compound; space group; system; functional; remark; ¹⁹F isotropic hyperfine interaction A_iso [MHz]; ¹⁹F dipolar hyperfine coupling T (A∥ = A_iso + 2T) [MHz]; net spin within the atom's Voronoi cell [electrons]
4H-SiC; P63mc; F on C's site next to Mg on Si's site, 4H polytype, charge 0, spin 1/2, on the hexagonal site of C and the quasi-cubic site of Si, about C1 symmetry, nucleus: F with 2 Si at 1.80 to 2.03 Å and 1 Mg at 2.06 Å, part of the defect, 2.62 Å from the atom with the most spin; DD-PBE0 on HSE06 geometries; this charge is never the stable one; 1294; 60.8; 0.110
HZO (HfZrO4); Pc, #7; defect pair of a F substitutional on O and a Ti substitutional on Hf, polar orthorhombic phase, Hf and Zr in alternate (001) planes, charge 0, spin 1/2, on the O site with 2 Hf and 1 Zr at a mean 2.11 Å, about C1 symmetry, nucleus: F with 1 Ti at 2.15 Å, 1 Hf at 2.27 Å and 1 Zr at 2.29 Å, part of the defect, 2.15 Å from the atom with the most spin; DD-PBE0 on HSE06 geometries; -; -3.51; 10.8; 0.015